Calculations on F on O's site next to La on Hf's site in monoclinic HfO2 (P21/c) (charge -1, spin 1/2, on the O site with 3 Hf at a mean 2.08 Å, about C1 symmetry, nucleus: Hf with 7 O at 2.04 to 2.25 Å, 5.62 Å from the atom with the most spin) with DD-PBE0 on HSE06 geometries (remark: this charge is never the stable one) yield a net spin on the atom (in its Voronoi cell) of 0.010 electrons.